Simulation summary

Formula & Symmetry & Case & Theory & Lowest static frequency in the superlattice at 600 K by SCPH in a learned potential [cm⁻¹] & Static frequency of the softest mode that doubles the cell at 600 K by SCPH in a learned potential [cm⁻¹] & Static frequency of the lowest optical mode at Γ at 600 K by SCPH in a learned potential [cm⁻¹] & Anharmonicity σ, with zero-point motion, at 600 K by SCPH in a learned potential & Volume at 600 K by SCPH in a learned potential [Å³ per atom] & Anharmonicity σ, without zero-point motion, at 600 K by SCPH in a learned potential \\
\hline
Ca4Cu3Mn2O4S4 & Ibam & temperature: 600 & PET-OMat, anharmonic (SCPH), on a structure that the potential relaxed and DFT didn't & -88 & -88 & -87 & 0.48 & 15.93 & 0.49 \\